According to WC, Au₆InSb [I4/mmm] has an incompressibility of 136 GPa.
At the DFT-PBEsol level, InGaAl₄Bi₄P₂ [Cm] shows an incompressibility of 50 GPa.